Simulation summary

crystal; symmetry; method; result
Cs3BeCl5; I4/mcm; r2SCAN+rVV10; "average atomic basin volume of cesium from Bader analysis 37.3 Å^3; average atomic basin volume of beryllium from Bader analysis 1.8 Å^3; average atomic basin volume of chlorine from Bader analysis 34.1 Å^3"
TbTmS2Cl2; #25; r2SCAN+rVV10; "first-neighbor distance r(Tm–Cl) 2.62 angstrom; first-neighbor distance r(Tb–Cl) 2.66 angstrom; first-neighbor distance r(Tm–S) 2.69 angstrom; first-neighbor distance r(Tb–S) 2.70 angstrom"